{"formula": "SiF2N(CH3)2* decomposition to SiFN(CH3)2* + F* on the Si termination of C49-TiSi2(021) in the a < c < b cell setting", "xc": "RPBE//rev-vdW-DF2", "remark": "not checked against measurements", "surface reaction energy ΔE, each adsorbate in its own cell [eV]": -0.03}
{"formula": "free-standing (010) slab of polar orthorhombic (Pca21) HfO2 with 6 cation layers", "case": "bulk P ∥ c, clean slab", "xc": "HSE06 on r2SCAN+rVV10 geometries", "remark": "this method missed its lab check; the k-mesh can miss a band edge", "IE from the bulk valence band edge (two-face mean) [eV]": 8.61}
{"formula": "clean (110) surface of InP", "case": "reaction Hf(NMe2)4 → Hf(NMe2)3* + NMe2* (dissociative adsorption), 1.47 nm² surface cell", "xc": "rev-vdW-DF2//r2SCAN+rVV10", "remark": "r2SCAN+rVV10 missed its lab check on barriers; a lower path may exist; the saddle may be that of another motion", "forward reaction barrier from the adsorbed state [eV]": 0.95, "saddle-point energy relative to the separated reactants [eV]": -0.70, "reverse activation energy [eV]": 0.03, "overall barrier height, largest energy difference between any state and a later, higher one [eV]": 0.95}
{"formula": "gas-phase EI fragmentation pathway ZrF4(C2H4) + e⁻ → [ZrF4]⁺ + C2H4 + 2e⁻", "xc": "B2GP-PLYP-D3(BJ)//ωB97X-D3(BJ)", "remark": "not checked against measurements", "thermodynamic threshold (T = 0 K) [eV]": 14.38}
{"formula": "net reaction Mo(PF3)6(gas) + 9 CH3OH(gas) → Mo(solid) + 9 CO(gas) + 6 PH3(gas) + 18 HF(gas)", "xc": "ωB97M-V with measured sublimation enthalpies", "remark": "this method missed its lab check", "heat of reaction at 298 K (ΔH) [eV]": 20.56}
{"formula": "(101) surface of α-cristobalite SiO2 at an initial F coverage of 4.9 nm⁻², after substitution of 2 F for each of 0.6 O atoms per nm²", "case": "1.63 nm² surface cell", "xc": "r2SCAN+rVV10", "number of cleaved back bonds in the supercell": 0.0}
{"formula": "wurtzite AlN with Ga on 33.3% of the cation sites", "case": "stress-free, one quasi-random Al32Ga16N48 cell, uniform polarization reversal through the layered hexagonal structure", "xc": "PBEsol", "remark": "not checked against measurements", "polarization switching barrier [meV per formula unit]": 316.0, "E_reversed − E_initial (dopants fixed in place) [meV per formula unit]": 0.0}
{"formula": "cassiterite (tin dioxide)", "case": "N_O–N_O center, lowest formation energy configuration for each q", "xc": "DD-r2SCAN", "remark": "not checked against measurements", "relaxation volume in charge state -1 with the Fermi level at the valence band maximum [Å³]": 6.1, "relaxation volume of the defect with charge -1, electron chemical potential at the CBM [Å³]": -2.5}
{"formula": "amorphous In-Ga-Zn oxide (In:Ga:Zn = 4:1:1)", "case": "O atom (bonded to 3 In and 1 Zn; 3.09 Å from the defect) at an O vacancy (charge +2; the missing O was bonded to 3 In and 1 Zn; nearest metals In at 2.4 Å, In at 2.6 Å, Zn at 2.6 Å, In at 2.7 Å and In at 3.3 Å)", "xc": "r2SCAN", "remark": "not checked against measurements; a learned potential made the glass; without the cell's charged background, about 0.2 eV higher per unit of positive charge; with the core hole its sign may differ", "initial-state O 1s core-level shift (CLS) from the mean O binding energy in the defect-free film [eV]": 0.32, "initial-state oxygen 1s core-electron binding energy minus that of the same atom without the defect [eV]": 0.49}
{"formula": "unpassivated Ru(0001) surface", "case": "reaction SiH2Cl* → SiH2* + Cl* (further dissociation; following SiH2Cl2 → SiH2Cl* + Cl*; the grafted Si is bonded to three Ru of the surface), 1.01 nm² surface cell", "xc": "r2SCAN+rVV10", "remark": "not checked against measurements; a ligand had already left the adsorbed group, unlike in the equation; the starting fragment isn't quite the equation's", "activation barrier [eV]": 0.25, "reverse activation energy [eV]": 0.58}
{"formula": "w-Al0.67Sc0.33N(0001) capacitor (Pt(111) electrodes, shorted, V = 0)", "case": "8 cation planes thick, ordered alloy with zigzag chains of the rarer cation, fcc Pt strained to fit the film, abrupt single-domain model, with 1/3 H added for each outermost cation at its top interface, polarized toward the top interface", "xc": "RPBE on r2SCAN+rVV10 geometries", "remark": "not checked against measurements; includes any change in the interface's reconstruction", "energy change from the stoichiometric interface (relative to H2 at 0 K, uncorrected) [eV per H added]": 0.08}
{"formula": "amorphous Ga2O3", "case": "O atom (bonded to 4 Ga; 2.90 Å from the defect) at an O vacancy (charge +2; the missing O was bonded to 3 Ga; nearest metals Ga at 2.3 Å, Ga at 2.4 Å, Ga at 2.7 Å, Ga at 3.0 Å and Ga at 3.3 Å)", "xc": "r2SCAN", "remark": "not checked against measurements; a learned potential made the glass; without the cell's charged background, about 0.2 eV higher per unit of positive charge; with the core hole its sign may differ", "initial-state O 1s core-level shift (CLS) from the mean O binding energy in the defect-free film [eV]": 0.86, "initial-state oxygen 1s core-electron binding energy minus that of the same atom without the defect [eV]": 0.26}
{"formula": "P6_3mc GaN with a substitutional Mg_Ga concentration of 9.2×10²⁰ cm⁻³ (2.08% of Ga sites)", "case": "non-SOC calculation, ordered array of neutral impurities, host at its undoped r2SCAN lattice constants", "xc": "TASK on r2SCAN geometries", "remark": "not checked against measurements", "valence-band shift ΔEv relative to the undoped crystal, aligned at the host cores [eV]": 0.047, "band-unfolding weight of the VBM state [%]": 96, "Mg contribution to the valence band maximum [%]": 0.3, "doping-induced conduction band edge shift (aligned at the host cores) [eV]": 0.084, "remaining spectral weight at the bottom of the conduction band [%]": 99, "atom-projected weight of Mg at the conduction band edge EC [%]": 0.1}
{"formula": "antipolar orthorhombic (Pbca) ZrO2 with La on 12.5% of the cation sites and F on 6.25% of the anion sites", "case": "stress-free, one quasi-random Zr28La4O60F4 cell", "xc": "r2SCAN+rVV10", "average QTAIM atomic charge of La [e]": 2.17, "average QTAIM atomic charge of Zr [e]": 2.69, "average QTAIM atomic charge of O [e]": -1.34, "average QTAIM atomic charge of F [e]": -0.81}
{"formula": "clean β-Si3N4(0001) surface", "case": "surface Si atom (bonded to 3 N, and to Cl of the adsorbate; 0.2 Å below the adsorbate-free surface's top heavy atom) beside the adsorbed product of the step HfCl3* → HfCl2* + Cl* (earlier: HfCl4 dissociates at its bond to Cl), coverage = 0.67/nm2", "xc": "PBEsol ΔSCF on r2SCAN+rVV10 geometries", "remark": "its lab check passed, but had no case like this; the surface is metastable, as it has a lower form; the product may have lower forms", "Si 2p3/2 BE (vs. E_vac of the adsorbate-free surface, one-point calibration to experiment) [eV]": 106.19, "ΔEB(Si 2p3/2) relative to the substrate line [eV]": -0.54}
{"formula": "ScAl7N8", "sg": "Cm", "case": "Ru on Sc's site, an ordered alloy", "xc": "DD-RSH-CAM", "ZPL energy for hole capture by the 0 charge state [eV]": 3.50, "Franck-Condon shift dFC for capture of a hole by a center of charge 0 [eV]": 0.79, "average phonon energy for hole capture in charge state 0 [meV]": 83, "lower-bound estimate of the Huang–Rhys parameter S for hole trapping in charge state 0": 9.5, "classical hole capture barrier from the configuration coordinate diagram (initial charge 0) [eV]": 2.33, "peak emission energy Eem for hole capture at charge 0 (if radiative) [eV]": 2.71}
{"formula": "N on O's site in amorphous In-Ga-Zn oxide (In:Ga:Zn = 2:1:1)", "case": "mean over sites", "xc": "HSE06", "remark": "a learned potential made the glass; not checked against measurements, and a related check on crystals missed", "(1+/1−) thermodynamic transition level above the valence band edge [eV]": 1.58}
{"formula": "nitrogen incorporated in place of oxygen in an amorphous oxide of In, Ga and Zn in the atomic ratio 2:1:2", "case": "O site, first shell in the undefected cell: 2 Zn at 2.03, 2.08 Å + 2 In at 2.11, 2.25 Å", "xc": "DD-PBE0", "remark": "a learned potential made the glass; not checked against measurements, and a related check on crystals missed; one site in one model", "energy change on filling the oxygen vacancy from ½N2 (charge 0 before and -1 after, Fermi level at the conduction band edge, negative if favourable) [eV]": 0.40, "energy change on filling the oxygen vacancy from ½N2 (charge +2 before and -1 after, Fermi level at the conduction band edge, negative if favourable) [eV]": 0.39}
{"formula": "reaction Rh(EtCp)(CO)2* + O* → Rh(CO)2* + cyclo[C(CH2CH3)(O)CHCHCHCH]* on Rh(111)", "xc": "optB88-vdW//rev-vdW-DF2", "remark": "this method puts whole depositions too far uphill", "surface reaction energy ΔE, each adsorbate in its own cell [eV]": 0.44}
{"formula": "wurtzite AlN with Be on 8.33% of the cation sites and Ti on 8.33% of the cation sites", "case": "stress-free, one quasi-random Al40Be4Ti4N48 cell, single domain", "xc": "HSE06", "remark": "not checked against measurements", "piezoelectric modulus e33 [C m⁻²]": 1.77, "piezoelectric modulus e31 [C m⁻²]": -0.51, "piezoelectric modulus e15 [C m⁻²]": -0.21, "effective thin-film piezoelectric coefficient e31,f [C m⁻²]": -1.15}
{"formula": "elementary step MoH2* + * → MoH* + H* on tetragonal MoSi2(112) with Si termination", "xc": "r2SCAN+rVV10//rev-vdW-DF2", "remark": "this method puts whole depositions too far uphill", "surface reaction energy ΔE, each adsorbate in its own cell [eV]": -0.08}
{"formula": "(111)-oriented silicon passivated with one hydrogen atom on each topmost atom", "case": "ordered monolayer of the alkene C12H7F17 (Si-H* + R-CH=CH2 → Si-CH2CH2R*, R = 1H,1H,2H,2H-perfluorodecyl), areal density 2.23 nm⁻², 2-molecule supercell", "xc": "BEEF-vdW on rev-vdW-DF2 geometries", "remark": "not checked against measurements", "monolayer formation energy per molecule from the uncoated substrate and the vapor (negative values favorable) [eV]": -2.04}
{"formula": "amorphous In-Ga-Zn oxide (In:Ga:Zn = 1:3:6)", "case": "H atom (neighbours Zn at 1.64 Å (which has 3 O), Zn at 1.68 Å (3 O); nearest O at 2.85 and 2.92 Å) at an O vacancy holding two H (charge +1; as two H on metals; the missing O was bonded to 4 Zn; nearest metals Zn at 1.8 Å, Zn at 2.1 Å, Zn at 2.5 Å, Zn at 2.8 Å and Ga at 3.4 Å)", "xc": "HSE06 on r2SCAN geometries", "remark": "a learned potential made the glass; the structure isn't a minimum in HSE06; this form is never the stable one in HSE06", "s-like net spin within the atom's PAW radius [electrons]": 0.001}
{"formula": "pair of neutral Ag and Sn atoms in vacuum", "case": "lowest-lying state found, unrestricted orbitals", "xc": "scalar-relativistic LDA", "remark": "unlike r2SCAN's", "number of spin-up minus spin-down electrons with the atoms 0.5 Å apart": 3, "number of spin-up minus spin-down electrons with the atoms 1.5 Å apart": 1, "number of spin-up minus spin-down electrons with the atoms 1.6 Å apart": 1}
{"formula": "CuCl (110) surface", "case": "ligand transfer Cl* + Hacac → acac* + HCl, which hands acac to a top Cu atom (originally bonded to 3 Cl), 1.60 nm² surface cell", "xc": "RPBE//r2SCAN+rVV10", "remark": "not checked against measurements; the whole slab distorted, so it may not be the real surface", "adsorption energy before reaction (negative if bound) [eV]": 0.34, "reaction energy before product desorption, relative to the separated reactants [eV]": 1.63, "ΔE_rxn (separated reactants → separated products, lowest-energy surface configuration found) [eV]": 1.52}
{"formula": "nitrided SiO2 on Si(110)", "case": "N atom (bonded to 3 Si at 1.72 to 1.75 Å; 0.0 Å from the defect's centre; 0.2 Å into the Si from the interface) at an N dangling bond (backed by two Si) (charge 0; spin moment 1 μB; 0.2 Å into the Si from the interface) in a stack", "xc": "HSE06 ΔSCF", "remark": "atoms' shifts narrowly missed their lab check; one small model of the interface; the mean of any spin-split line; the defect has rebonded away from its first site", "N 1s core-level binding energy referenced to the Si VBM, calibrated against one measured line [eV]": 396.90}
{"formula": "gas-phase silylation Ta((CH3)3CN)(N(CH3)2)3 + Si2H6 → Ta((CH3)3CN)(N(CH3)2)2(SiH3) + SiH3N(CH3)2", "xc": "ωB97M-V//ωB97X-D3(BJ)", "remark": "not checked against measurements", "enthalpy of activation at 298 K (singlet pathway, from separated reactants) [kJ/mol]": 51.5}
{"formula": "self-trapped holes (a peroxide at charge +2) in amorphous In-Ga-Zn oxide (In:Ga:Zn = 1:4:1)", "case": "on atoms within a few Å of an O site at the top of the valence band, originally bonded to Ga at 1.90 Å, Zn at 1.91 Å, Zn at 1.98 Å", "xc": "HSE06", "remark": "a learned potential made the glass; not checked against measurements, and a related check on crystals missed; one site in one model; includes a lasting rearrangement of the glass", "(2+/0) thermodynamic transition level below the conduction band edge [eV]": 2.36, "(2+/0) thermodynamic transition level above the valence band edge [eV]": 0.78}
{"formula": "nitrogen incorporated in place of oxygen in an amorphous In-Ga-O network (In-to-Ga ratio of 1 to 5)", "case": "at the oxygen site bound to gallium at 1.85 and 1.86 Å and to indium at 2.18 Å before defect formation", "xc": "HSE06", "remark": "a learned potential made the glass; not checked against measurements, and a related check on crystals missed; one site in one model", "energy change on filling the oxygen vacancy from ½N2 (charge 0 before and -1 after, Fermi level at the conduction band edge, negative if favourable) [eV]": 0.26, "energy change on filling the oxygen vacancy from ½N2 (charge +2 before and -1 after, Fermi level at the conduction band edge, negative if favourable) [eV]": -1.51}
{"formula": "hydroxylated monoclinic ZrO2(-111) facet bearing 4.5 bridging OH groups per square nanometer", "case": "reaction O-H* + Hf(NMe2)4 → O-Hf(NMe2)3* + HNMe2 (Hf(NMe2)4 = tetrakis(dimethylamido)hafnium) at a full inhibitor layer of butanethiol (bound by BuSH + OH* → C4H9S* + H2O; 3.0 per nm²), less one molecule per cell,, 1.33 nm² supercell", "xc": "rev-vdW-DF2//r2SCAN+rVV10", "remark": "not checked against measurements", "energy change of reaction from isolated reactants to adsorbed products [eV]": -0.77}
{"formula": "amorphous InGaZnO4", "case": "O atom (bonded to 1 In, 1 Ga and 1 Zn; 3.73 Å from the defect) at an O vacancy (charge 0; the missing O was bonded to 1 In and 3 Zn; nearest metals In at 1.5 Å, Zn at 2.0 Å, Zn at 2.1 Å, Zn at 2.2 Å and Ga at 3.9 Å)", "xc": "HSE06 on r2SCAN geometries", "remark": "such values missed their lab check; a learned potential made the glass", "¹⁷O NMR quadrupolar coupling parameter C_Q [MHz]": 3.70}
{"formula": "graphite(0001)", "case": "one impact of a neutral 14 eV Ar atom, incident at 60° from the normal, on a line that passes 1.80 Å from C at the top and 0.95 Å from C at the top, slab at 0 K, depths below the host's highest atom, negative above it", "xc": "r2SCAN molecular dynamics", "remark": "one trajectory, not a mean", "distance from the projectile to the nearest atom at 1.3 fs [Å]": 3.48, "distance from the projectile to the nearest atom at 9.2 fs [Å]": 3.19, "distance from the projectile to the nearest atom at 17.1 fs [Å]": 2.86, "distance from the projectile to the nearest atom at 25.1 fs [Å]": 2.50, "distance from the projectile to the nearest atom at 33.4 fs [Å]": 2.35, "distance from the projectile to the nearest atom at 42 fs [Å]": 2.34}